Computed values

crystal	space group	system	functional	remark	result
Zn₆S₂Se₃Te	P3m1	shear strain of +1.5% between the [0001] and [11̄00] directions	DFT-PBEsol	doubtful: the gap is so narrow that the bands may be inverted	hole effective mass (harmonic mean over directions) 0.271 mₑ
Ba₂LaNbS₆	C2/m	+0.8% (001) biaxial strain	DFT-PBE	-	hole effective mass (harmonic mean over directions) 1.374 mₑ; strain energy 0.608 meV per atom; mean biaxial stress (tension positive) 0.492 GPa
Mg₂HfZrO₆	Fm3̄m	-	DFT-PBE	doubtful	hole effective mass (harmonic mean over directions) 1.586 mₑ
monoclinic Na₂CO₃	-	+3% (001) biaxial strain	DFT (LDA)	doubtful	hole effective mass (harmonic mean over directions) 3.468 mₑ
vacancy-ordered double perovskite Rb₂SnBr₆	Fm3̄m	-1.5% (001) biaxial strain	DFT-r2SCAN	doubtful	hole effective mass (harmonic mean over directions) 1.097 mₑ
InGaO₃ II	-	-1% (0001) biaxial strain	rev-vdW-DF2	doubtful	hole effective mass (harmonic mean over directions) 1.701 mₑ
ScPb₂SbO₆	P4/mmm	-1% strain applied along the [110] axis	optB88-vdW	-	hole effective mass (harmonic mean over directions) 0.584 mₑ
Zn₂STe	R3m	-	PBE+D3	-	hole effective mass (harmonic mean over directions) 0.210 mₑ
Zn₃Bi₂S₂Cl₈	C2/m	-	r2SCAN+D3(BJ)	-	hole effective mass (harmonic mean over directions) 1.559 mₑ
cubic ZrO₂	-	-	MS2	-	hole effective mass (harmonic mean over directions) 0.702 mₑ
BrF₃	Cmc2₁	+1% strain applied along the [001] axis	rev-vdW-DF2	-	hole effective mass (harmonic mean over directions) 1.839 mₑ; strain energy 0.180 meV per atom; uniaxial stress σ (positive in tension) 0.245 GPa
HfZrSi₂O₈	Amm2	at p = 1.5 GPa	PBE+D3(BJ)	-	hole effective mass (harmonic mean over directions) 1.305 mₑ
YTaBr₇F	P1	-	PBE+D3(BJ)	doubtful	hole effective mass (harmonic mean over directions) 2.187 mₑ
CsSrCl₃	Cmcm	-0.75% (100) biaxial strain	DFT-PBEsol	-	hole effective mass (harmonic mean over directions) 1.509 mₑ; strain energy 0.984 meV per atom; mean biaxial stress (tension positive) -0.342 GPa
Al4GeO8	C2/m	-	DFT-PBE	-	hole effective mass (harmonic mean over directions) 5.259 mₑ
Sn₂GeN₄	P2₁/m	-	DFT-PBEsol	doubtful	hole effective mass (harmonic mean over directions) 4.357 mₑ